DFT results

We ran PBEsol on rescaled r2SCAN geometries on a free-standing 1.78 nm thick (0001) film of rhenium (Re) (P6₃/mmc) (8 atomic layers) (remark: this method missed its lab check on elements' work functions) and found that its workfunction ϕ is 5.02 eV.
We ran HSE06 on r2SCAN geometries on an In atom (bonded to 4 O; to 5 O without the defect; 2.41 Å from the defect) at an O vacancy holding two H (charge 0; as two H on metals; the missing O was bonded to 2 In and 1 Zn; nearest metals Zn at 1.8 Å, In at 1.9 Å, In at 2.4 Å, In at 3.1 Å and Zn at 3.6 Å) in amorphous In-Zn oxide (In:Zn = 1:2) (remark: such values missed their lab check, which had only other elements; a learned potential made the glass) and found that its QCC C_Q for In-115 is 201 MHz.
We ran r2SCAN on HSE06 geometries on oxygen-site nitrogen neighboring hafnium-site indium in monoclinic hafnium(IV) oxide (P2₁/c) (charge -1, spin 1/2, on the O site with 3 Hf at a mean 2.08 Å, about C1 symmetry, nucleus: O with 3 Hf at 2.04 to 2.15 Å, 2.77 Å from the atom with the most spin) (remark: this charge is never the stable one; in a test radical the isotropic part was over 25% off the all-electron value) and found that its isotropic hyperfine interaction with the oxygen-17 nucleus is -15.2 MHz and its electron–nuclear dipolar coupling constant T for ¹⁷O (A∥ = A_iso + 2T) is -6.44 MHz.
When the reactant complex of the gas-phase reaction Hf(CH3)2Cp2 + HOSiH2OSiH2OH → Hf(OSiH2OSiH2OH)(CH3)2Cp + CpH (singlet; path: direct proton transfer from the second OH; second reactant: a molecular model of a pair of neighbouring silanols; surface modeled: silica) is calculated with r2SCAN-D4//ωB97X-D3(BJ) (remark: not checked against measurements), the enthalpy minus the summed enthalpies of the isolated reactants, all at 298 K is -27.7 kJ/mol.
We ran TASK on r2SCAN geometries on Zr-doped Zn₂SnO₄ (P₄₁₂₂) with 3.12% of the Zn sites substituted (7.7×10²⁰ cm⁻³) (periodic array of neutral dopants, site beside 6 O, at the undoped r2SCAN lattice, site symmetry 2, no spin-orbit coupling) (remark: not checked against measurements; another form is close in energy, and other methods may prefer it) and found that its EF relative to the CB edge (undoped host, equal number of excess electrons, jellium countercharge) is 1.300 eV.
When a Cl atom (in Cl4Si2; bonded to Si; one of 2 alike) of reacted Si2Cl6 (split into Cl4Si2 (on Al and N) and 2 × Cl (on Al)) on pristine AlN(101̄0) (coverage 1.08 per nm²) is calculated with PBEsol ΔSCF on r2SCAN+rVV10 geometries (remark: not checked against measurements; other products may be lower), the chemical shift ΔEb of the chlorine 2p3/2 binding energy relative to chlorine bonded to silicon in Si₂Cl₆ vapour is -1.41 eV.
We ran r2SCAN ΔSCF on aluminum-site yttrium neighboring oxygen-site fluorine in sapphire (aluminum(III) oxide) (charge -1, atom: Y with 6 O at 2.11 to 3.01 Å and 1 F at 2.14 Å, part of the defect) (remark: such values missed their lab check, which had only other elements) and found that its Y 3d core-level shift with respect to Y_Al in the 0 charge state is -1.25 eV, its initial-state term of ΔEB(Y 3d) (reference: Y on the Al site, defect charge 0) is -0.69 eV and its final-state component of the Y 3d CLS (vs. Y_Al with q = 0) is -0.56 eV.
When a copper interstitial neighboring silicon-site magnesium in α-quartz silicon(IV) oxide (charge -1, atom: O with 1 Si at 1.58 Å, 1 Mg at 1.95 Å and 1 Cu at 1.98 Å, 2.0 Å from the defect) is calculated with r2SCAN, the net Bader charge on O in the ground state is -1.55 e and the Bader charge difference Δq of O (defective minus pristine crystal) is 0.08 e.